Simulation summary

Cu$_{2}$Gd (space group Imma) / DFT-PBEsol / formation energy -0.23 eV/atom